First-principles data

F on O's site in amorphous InGaZnO4, at an O site originally bonded to Ga at 1.83 Å, In at 2.11 Å, In at 2.18 Å, In at 2.27 Å / r2SCAN (remark: a learned potential made the glass; not checked against measurements; one site in one model) / Fermi level, counted upwards from the conduction band minimum, at which the ion takes two electrons and parts into a neutral O vacancy and a distant ion (charge +1) 0.69 eV